Task: estimate the PBEsol result for BaScAl in P4/nmm (on the lattice of BaScSn).
Answer: density of states within about 0.2 eV of the Fermi level 0.828 states/eV per atom

Task: estimate the PBEsol result for MnFeAl2 in P4/mmm, tetragonal.
Answer: density of states within about 0.2 eV of the Fermi level 0.816 states/eV per atom, mean Fermi velocity 2.613 10⁵ m/s, spin polarisation near the Fermi level -57.39 %, shear modulus (Hill average) 105.3 GPa, Young's modulus (Hill average) 261.3 GPa and elastic constant C11 274.8 GPa

Q: What does LDA give for Ca2Os2Ge2C in C2/m, monoclinic (on the lattice of Ca2Fe2Ge2C)?
A: The density of states within about 0.2 eV of the Fermi level is 0.347 states/eV per atom.

Task: estimate the PBEsol result for Mo2Ge in P-3m1, trigonal.
Answer: density of states within about 0.2 eV of the Fermi level 0.741 states/eV per atom, mean Fermi velocity 5.627 10⁵ m/s, Drude plasma energy (mean over directions) 7.250 eV, Drude plasma energy (in the basal plane) 6.846 eV, Drude plasma energy (along c) 7.996 eV and resistivity times mean free path, ρλ (mean over directions) 6.098 10⁻¹⁶ Ω m²

Q: What does HSE06 give for Sn3SiGe4 in Cm, monoclinic (at 2 GPa)?
A: The density of states within about 0.2 eV of the Fermi level is 0.035 states/eV per atom.

Task: estimate the optB86b-vdW result for Si2CGe in Pmm2, orthorhombic (-2.25% uniaxial strain along [010]).
Answer: density of states within about 0.2 eV of the Fermi level 0.082 states/eV per atom and uniaxial stress, positive in tension -4.014 GPa

Q: What does r2SCAN give for Zr3AuZn2 in P4mm, tetragonal?
A: The density of states within about 0.2 eV of the Fermi level is 0.422 states/eV per atom, the Drude plasma energy (mean over directions) is 2.714 eV, the Drude plasma energy (in the basal plane) is 3.224 eV, the Drude plasma energy (along c) is 1.144 eV, the resistivity times mean free path, ρλ (mean over directions) is 27.30 10⁻¹⁶ Ω m² and the resistivity times mean free path, ρλ (in the basal plane) is 19.90 10⁻¹⁶ Ω m².

Task: estimate the HSE06 result for MgNbZnNi in F-43m, cubic.
Answer: density of states within about 0.2 eV of the Fermi level 0.495 states/eV per atom and mean Fermi velocity 4.251 10⁵ m/s

Task: estimate the r2SCAN result for Nb4AuZnC2 in P-6m2, hexagonal.
Answer: density of states within about 0.2 eV of the Fermi level 0.509 states/eV per atom

Q: What does r2SCAN give for Y2ScAg in P4mm, tetragonal (on the lattice of Y2ScZn)?
A: The density of states within about 0.2 eV of the Fermi level is 1.463 states/eV per atom, the mean Fermi velocity is 2.309 10⁵ m/s, the Drude plasma energy (mean over directions) is 3.261 eV, the Drude plasma energy (in the basal plane) is 3.681 eV, the Drude plasma energy (along c) is 2.192 eV and the resistivity times mean free path, ρλ (mean over directions) is 13.64 10⁻¹⁶ Ω m².

Q: What does MS-B86bl give for In2GaN2As in P3m1?
A: The density of states within about 0.2 eV of the Fermi level is 0.089 states/eV per atom.

Q: What does rev-vdW-DF2 give for AgB in R-3m, rhombohedral?
A: The density of states within about 0.2 eV of the Fermi level is 0.267 states/eV per atom.